Calculated properties

At the GGA-PBEsol level, antimony at the tellurium position (site 3 of 7) in HgZn7SeTe7 (space group Pm) (1 out of 14) (remark: doubtful) shows a net spin moment of the cell of 0.332 μB and a largest spin moment on one atom of 0.056 μB. According to rev-vdW-DF2, a neutral Ta vacancy in TaSe2H (space group R3m) (28-atom cell) (remark: doubtful) has a net spin moment of the cell of 0.017 μB and a largest spin moment on one atom of 0.003 μB.